Crystal; Symmetry; Theory; Remark; Zr2Si2TeSe–Zr2Ge2TeSe mixing energy (P4mm endmembers as reference) [meV/atom]
Zr4SiGe3Te2Se2; Fmm2; SCAN; doubtful: it includes the strain energy of another functional's geometry; 4.554